Formula, Space group, Case, Method, Remark, Result
C, Fd-3m, "As on C's site, charge 0, spin 1/2, about C3v symmetry, nucleus: C with 4 C at 1.53 to 1.55 Å, 4.38 Å from the atom with the most spin, mean of 3 alike", HSE06, the cell is far too small for this state, A_iso(¹³C) 36.5 MHz; anisotropic ¹³C HFC A_aniso (A∥ = A_iso + 2A_aniso) 0.34 MHz; Voronoi spin population of the atom 0.008 electrons; local s-channel spin population (PAW-sphere projection) 0.004 electrons; net p-electron spin within the atom's projector augmented-wave sphere 0.001 electrons
4H-SiC, P63mc, "Ge on Si's site next to a vacancy of C, 4H polytype, charge +1, spin 1/2, on the hexagonal site of Si and the quasi-cubic site of C, about Cs symmetry, nucleus: C with 3 Si at 1.87 to 1.88 Å and 1 Ge at 1.95 Å, 3.75 Å from the atom with the most spin, mean of 2 alike", PBEsol on HSE06 geometries, -, A_iso(¹³C) 21.9 MHz; anisotropic ¹³C HFC A_aniso (A∥ = A_iso + 2A_aniso) 3.91 MHz; Voronoi spin population of the atom 0.041 electrons